Calculated properties

| Formula | Symmetry | Case | Functional | Remark | Result |
|---|---|---|---|---|---|
| CH$_2$NH(a) → CHNH(a) + H(a) on the Si-terminated (112) face of the tetragonal polymorph of MoSi$_2$ | - | - | RPBE//rev-vdW-DF2 | not checked against measurements | reaction energy with each species adsorbed separately 0.40 eV |
| TiSi$_2$ | Fddd, No. 70 | substitutional B (B_Ti) in the off-centre configuration, cell axes in order of increasing length a, b, c | DFT-r2SCAN | not checked against measurements | relative formation energy of B (most stable site = 0) under extreme Ti-rich conditions, at which a native defect forms at no energy cost 4.78 eV; relative formation energy of B (most stable site = 0) under extreme Si-rich conditions, at which a native defect forms at no energy cost 1.12 eV; relative formation energy of B (most stable site = 0) at chemical potentials midway between the two limits 2.95 eV |
| the gas-phase reaction [InMe2(NEt2)]2 → 2 InMe2(NEt2) | - | - | PBE0-D3(BJ) | not checked against measurements | enthalpy change of dissociation at 298 K 199.7 kJ/mol; ΔS(298 K, 1 bar) for the reaction 235 J/(mol K) |
| dissociative (e,2e) ionization of gas-phase B(OH) to OH⁺ and neutral B | - | - | CCSD(T)//ωB97X-D3(BJ) | not checked against measurements | thermodynamic energy threshold E$_{thr}$ at 0 K 19.61 eV |
| the gas-phase dissociation TiCl3(SMe) → TiCl3 + SMe | - | - | B2GP-PLYP-D3(BJ)//ωB97X-D3(BJ) | not checked against measurements | bond dissociation energy (BDE) at 0 K 2.95 eV |
| alpha-quartz SiO$_2$ | P3$_2$21, No. 154 | defect pair of a Ga atom occupying a Si lattice site and a N atom occupying an O lattice site, charge +1, spin 1/2, about C1 symmetry, nucleus: N with 1 O at 1.33 Å, 1 Si at 1.82 Å and 1 Ga at 1.95 Å, part of the defect and with the most spin | r²SCAN on HSE06 geometries | - | C$_Q$(¹⁴N) 4.99 MHz; site spin magnetisation (Voronoi-cell integration) 0.665 electrons |
| MeSH adsorbed on bare θ-TaN(0001), ending in Ta | - | non-dissociative adsorption, θ = 1.12 nm⁻² | rev-vdW-DF2 | the surface is metastable, as it has a lower form; at best metastable, as a reacted form is lower in r2SCAN+rVV10 | shortest S(adsorbate)-Ta(surface) bond length 2.47 angstrom |
| gaseous GeEt4⁺ | - | doublet, cation of: tetraethylgermane | ωB97X-D3(BJ) | - | stockholder (Hirshfeld) charge on Ge 0.50 e; least positive Hirshfeld charge on one ethyl ligand 0.06 e; most positive Hirshfeld charge on one ethyl ligand 0.34 e; spin population (Hirshfeld) of the germanium atom 0.17; lowest Hirshfeld spin population on one ethyl ligand 0.05; highest Hirshfeld spin population on one ethyl ligand 0.70 |
| bare Ir(111) surface | - | Sn atom (bonded to 4 N, and to 2 Ir of the surface) of intact adsorbed Sn(NMe2)4, surface coverage 0.98 nm⁻² | RPBE ΔSCF on r²SCAN+rVV10 geometries | not checked against measurements; partly dissociated, with a bond stretched by over 18%; at best metastable, as a reacted form is lower | core-level Sn 3d5/2 binding-energy shift (relative to Sn bonded to 4 N in gaseous Sn(NMe2)4, after adding the adsorbate-free surface's work function) -0.93 eV |
| aqueous-phase [Si(C$_6$H$_5$O$_2$)$_2$(OH)$_2$] | - | tetrahedral, singlet, ligand bound by 2 phenolic O, protonated at phenolic O ×2; ligand, in any protonation state: catecholate | ωB97M-V/SMD//B3LYP-D4 with no outer waters | - | highest occupied molecular orbital (HOMO) energy -8.344 eV; E$_{LUMO}$ (possibly a diffuse state) 0.720 eV; implicit-solvent free energy of solvation -73.9 kJ/mol; dipole moment μ 3.18 D |
| the aqueous oxidation of the Ga-Sb bond of GaCl2(H2O)-SbH2 (a cluster model of GaSb) by Br2 | - | 3 further explicit waters, etchant at 1 mol/L, multistep oxidation | PBE0-D3(BJ)/SMD//B3LYP-D4 | this method missed its lab check; no saddle was found, so a constrained structure stands in for it; in ωB97M-V/SMD it lies below a neighboring minimum, so is no barrier from that side; includes the metal's uptake of water; the metal may hold too few waters | Gibbs energy of the first transition state relative to the separated reactants (Sb-Br forms and Br-Br breaks, 25 °C) 3.5 kJ/mol |
| pristine Mo(110) | - | MoO2Cl2 adsorbed on a full inhibitor layer of butanoic acid (bound by nPrCOOH → C4H7O* + O* + ½ H2; 3.9 per nm²), 1.54 nm² surface unit cell | r²SCAN+rVV10 | it binds more strongly between the inhibitors; the inhibitors move aside, over an unknown barrier | closest approach of the molecule's O to any surface Mo atom 1.99 angstrom; minimum Mo(molecule)–O(inhibitor) distance 2.18 angstrom; height of the precursor's Mo relative to the undisturbed layer's topmost non-H atom -2.0 angstrom; sum of the Bader net atomic charges over the adsorbed molecule -0.66 e |
| interstitially incorporated La in H-containing amorphous SiBCN (8% H) | - | q = +1, mean over supercells | DFT-r2SCAN | the glass is a bond-switching model; the guest binds to a flaw of the glass in some cells | La Bader charge, initial configuration of migration 2.01 e; net spin moment at the initial site of the migration path 0 μB; NN distance of La (initial state, IS, of the migration path) 2.41 angstrom; E$_{strain}$(IS) of the amorphous host, migration 2.55 eV |
| unsupported 6-cation-layer HfO$_2$ (100) slab cleaved from the antipolar Pbca phase | - | indexed with a = 10.0 Å, b = 5.2 Å, c = 5.0 Å, coverage of 2 H$_2$O per 26 Å² on each surface | r²SCAN+rVV10 | not checked against measurements | mean cation q$_{Bader}$ (cation layer 1 from the surface, two-face average) 2.66 e; mean cation q$_{Bader}$ (cation layer 2 from the surface, two-face average) 2.66 e; mean cation q$_{Bader}$ (cation layer 3 from the surface, two-face average) 2.66 e |
| the gas-phase dissociation HCOCl⁺ → HCO + Cl⁺ | - | - | ωB97M-V//ωB97X-D3(BJ) | not checked against measurements | energy of dissociation at 0 K 5.21 eV |
| CH$_3$CH(CH$_3$)CH(CH$_3$)CH$_3$(ads) → CH$_3$CH(CH$_3$)C(CH$_3$)CH$_3$(ads) + H(ads) on Al-terminated RuAl(100) | - | - | rev-vdW-DF2 | this method missed its lab check | energy barrier for the surface reaction from the adsorbed initial state 1.71 eV; transition-state energy relative to the gas-phase reactant 1.20 eV |
| an isolated pair of neutral S and Mo atoms | - | lowest electronic state found | scalar-relativistic r²SCAN | - | gap from the lowest to the next electron configuration found with the atoms 0.35 Å apart 0.40 eV; gap from the lowest to the next electron configuration found with the atoms 0.4 Å apart 0.23 eV; gap from the lowest to the next electron configuration found with the atoms 0.45 Å apart 0.35 eV; gap from the lowest to the next electron configuration found with the atoms 0.5 Å apart 0.18 eV; gap from the lowest to the next electron configuration found with the atoms 0.6 Å apart 0.17 eV; gap from the lowest to the next electron configuration found with the atoms 0.7 Å apart 0.97 eV |
| the Al adatom on Al/Au-terminated P21/m AuAl(10-1) | - | ideal cut, lowest-energy termination, cell with β = 92° | DFT-PBEsol | not checked against measurements; may depend on the cell's size; this ideal face wouldn't be stable in equilibrium | effective formation energy for the stoichiometric composition of the bulk at 300 °C, relative to that bulk -0.20 eV |
| bare (100) face of MgO | - | surface O atom (bonded to 4 Mg, and to Zr of the adsorbate; 0.5 Å above the adsorbate-free surface's top heavy atom) beside intact adsorbed ZrCl4, surface coverage 0.71 nm⁻² | r²SCAN+rVV10 | a bond of the surface opens | bond length d(O-Mg) 2.30 angstrom; O–Zr(ads) bond length 1.92 angstrom |
| the gas-phase dissociative ionization e⁻ + InEt(hmds) → InEt + hmds⁺ (rearranged) + 2 e⁻ | - | hmds: bis(trimethylsilyl)amido | B2GP-PLYP-D3(BJ)//ωB97X-D3(BJ) | not checked against measurements | thermodynamic energy threshold E$_{thr}$ at 0 K 7.75 eV |
| InGaZnO4 | P2/m | vacancy of In next to interstitial H, Ga and Zn ordered in rows, charge -1, spin 1/2, on the In site with 6 O at a mean 2.19 Å, about Cs symmetry, nucleus: In with 6 O at 2.10 to 2.27 Å, 2.23 Å from the atom with the most spin, mean of 2 alike | PBEsol on HSE06 geometries | - | NQCC of ¹¹⁵In 138 MHz; site spin magnetisation (Voronoi-cell integration) -0.004 electrons |
| gaseous Zr(C8H9)(C7H7) (C8H9 has SMILES C=CCc1ccc[cH-]1, C7H7 has SMILES C1=CC=C[CH-]C=C1) | - | from the crystal with space group P21/c, 4 formula units per primitive cell, an ordered model of a disordered crystal | r²SCAN on an unrelaxed geometry taken from a crystal | - | energy of the S = 1 state relative to the S = 0 state 80 kJ/mol |
| the reaction CHCHCHCCH* → CHCHCH* + CHC* on Hf/N-terminated HfN(100) | - | - | rev-vdW-DF2 | not checked against measurements; the program warned about an electronic state | reaction energy with each species adsorbed separately 0.44 eV |
| gaseous InH2(SiMe3) | - | name: dihydrido(trimethylsilyl)indium | ωB97M-V without VV10//ωB97X-D3(BJ) | - | electric dipole moment 1.62 D |
| pristine Ru(0001) | - | reaction Hf(NEtMe)4 → C12H31HfN4* + H* (by C-H scission; Hf(NEtMe)4 = tetrakis(ethylmethylamido)hafnium) at a full inhibitor layer of (dimethylamino)trimethylsilane (bound by SiMe3(NMe2) → SiC5H14N* + ½ H2; 1.9 per nm²), less one molecule per cell,, 1.57 nm² surface unit cell | r²SCAN+rVV10 | an unconfirmed saddle; the inhibitors move aside, over an unknown barrier | Bader charge of the reacting Ru atom at the transition state 0.04 e; Bader charge of the reacting C atom at the transition state 0.25 e; Bader charge of the reacting H atom at the transition state -0.05 e |
| Rh(211) surface under thermal ALD of Rh with [RhCl(CO)$_2$]2 and HCOOH supplied in turn | - | doses: 10 Pa for 2 s then 100 Pa for 10 s, with 5 s purges | a mean-field microkinetic model on RPBE//rev-vdW-DF2 (worse than guessing on published processes) | this model missed its lab check; every site acts as a step edge in the model; the model has no sink for the precursor's carbon, so any that stays limits growth; unlimited, CVD-like growth from an endless supply of gas; growth may be false, as it's under a layer whose volatility is assumed | net GPC (Rh, 200 °C) 10 atoms/nm²; net GPC (Rh, 300 °C) 1400 atoms/nm² |
| gaseous NO | - | 10 Pa in a N$_2$ background of 100 Pa | unimolecular rate theory on ωB97M(2)//PBE0-D3(BJ) | the same calculation in ωB97M-V missed its lab check on main-group rates | log10 of the upper-bound overall first-order rate of one-step unimolecular decomposition in s⁻¹ at 100 °C -80.0; log10 of the upper-bound overall first-order rate of one-step unimolecular decomposition in s⁻¹ at 200 °C -61.6; log10 of the upper-bound overall first-order rate of one-step unimolecular decomposition in s⁻¹ at 300 °C -49.7; log10 of the upper-bound overall first-order rate of one-step unimolecular decomposition in s⁻¹ at 400 °C -41.3 |
| In-Ga-Zn oxide (amorphous, 1:2:1 metal atomic ratio) | - | O atom (bonded to 1 In and 2 Ga; 3.58 Å from the defect) at an O vacancy holding two H (charge +2; as one H on metal and a hydroxyl; the missing O was bonded to 1 Ga and 3 Zn; nearest metals Zn at 1.8 Å, Zn at 1.9 Å, Zn at 2.1 Å, Ga at 2.4 Å and In at 3.4 Å) | DFT-r2SCAN | such values missed their lab check; a learned potential made the glass | oxygen-17 quadrupolar coupling C_Q 5.46 MHz; asymmetry parameter of the nuclear quadrupole interaction 0.45 |
| gas-phase reaction SeHMe → SeH + Me | - | - | a collision-limit estimate on r²SCAN-D4//PBE0-D3(BJ) | not checked against measurements | upper limit of log10 k∞ (k∞ in s⁻¹) at 200 °C -10.3; upper limit of log10 k∞ (k∞ in s⁻¹) at 300 °C -5.6; upper limit of log10 k∞ (k∞ in s⁻¹) at 400 °C -2.2 |
| In-Ga-Zn oxide (amorphous, 1:3:6 metal atomic ratio) | - | O atom (bonded to 1 Ga and 3 Zn; 2.93 Å from the defect) at an O vacancy holding one H (charge -1; as H on metal; the missing O was bonded to 1 Ga and 3 Zn; nearest metals Ga at 1.8 Å, Zn at 1.9 Å, Zn at 2.2 Å, Zn at 2.6 Å and Zn at 3.3 Å) | DFT-r2SCAN | such values missed their lab check; a learned potential made the glass; metals trap two of the electrons, and in HSE06 such forms are almost never as stable as charge +1 | oxygen-17 quadrupolar coupling C_Q 4.90 MHz; asymmetry parameter of the nuclear quadrupole interaction 0.21 |
| the aqueous oxidation of the Ge-Si bond of Ge(SiH3)3-SiH3 (a cluster model of SiGe) by H2O2 | - | 3 further explicit waters, etchant at 1 mol/L, one-step oxidation | ωB97M-V/C-PCM//B3LYP-D4 | this method missed its lab check; ωB97M-V's barriers for Ge and SiGe are far above those from measured etch rates | ΔG‡(25 °C, largest rise from reactants or any earlier minimum) 136.7 kJ/mol; log10 of the reaction rate per bond in 1/s from the Eyring equation at 25 °C with 1 M etchant -11.2 |
| gas-phase dissociative ionization e⁻ + BMe2(NMe3) → BMe2 + NMe3⁺ + 2 e⁻ | - | - | CCSD(T)//ωB97X-D3(BJ) | not checked against measurements | thermodynamic energy threshold E$_{thr}$ at 0 K 8.95 eV |